According to DFT-r2SCAN, RbNaAsH (P3m1) has a calculated density of 2.878 g/cm³, a ⟨d_NN⟩ of 2.287 Å, an a of 5.156 Å, a unit cell dimension c of 4.622 Å and an average Rb-site bond length (3 nearest neighbors) of 3.083 Å.

At the DFT-HSE06 level, Sc2Co3Ga (No. 166) (+1% [1-100] uniaxial strain, lateral dimensions fixed) shows a lowest Γ-point phonon frequency excluding acoustic modes (imaginary reported as negative) of 89.78 cm⁻¹.